Calculated properties

Ge(111)–H surface, band of the wag of AsH2 bonded to Ge (one mode per cell) at the reacting site after the step AsH3(g) + H* → AsH2* + H2(g) (at a surface Ge atom), cell area 1.2 nm²
functional: r2SCAN+rVV10
remark: not checked against measurements; the product may have lower forms
infrared intensity (per cell, field normal to the surface): 2.2 km/mol

reaction NiCp(NO)(g) + 2 SiH3N(CH3)2(g) → NiSi2(s) + 3/5 CpH(g) + C2H2(g) + 3 HCN(g) + CO(g) + 36/5 H2(g)
functional: ωB97M-V with measured sublimation enthalpies and rev-vdW-DF2's formation energy of the solid
remark: this method missed its lab check
reaction enthalpy at 298 K: 3.53 eV

non-crystalline In-Ga oxide of metal composition In:Ga = 2:1, O atom (bonded to 2 In and 2 Ga; 2.67 Å from the defect) at an O vacancy (charge 0; the missing O was bonded to 2 In and 1 Ga; nearest metals Ga at 1.6 Å, In at 2.0 Å, In at 2.6 Å, In at 3.1 Å and In at 3.4 Å)
functional: HSE06 on r2SCAN geometries
remark: such values missed their lab check; a learned potential made the glass; the sign means little, as η is near 1
quadrupole coupling C_Q of ¹⁷O: 2.13 MHz

S-covered (3.8 per nm²) rearranged C54-TiSi2(001), starting from the bare surface, reaction 1/2 S2(g) → S(surface), 1.57 nm² surface cell
functional: rev-vdW-DF2//r2SCAN+rVV10
remark: not checked against measurements; a rebuilt layer, which a real surface needn't reach
mean reaction energy (from zero up to this coverage): -2.75 eV
mean reaction energy (from 0.6 per nm² up to this coverage): -2.73 eV